Computed values

1. Li₄Ca₃O₅ (space group R3̄m): DFT (r2SCAN) compression modulus 103 GPa
2. Ba₃Bi₄O₁₂ (space group Im3̄m): r²SCAN+rVV10 compression modulus 126 GPa
3. TiPtSi (space group F4̄3m): DFT (r2SCAN) compression modulus 180 GPa
4. CoNi₂Cu (space group R3̄m): DFT (r2SCAN) compression modulus 205 GPa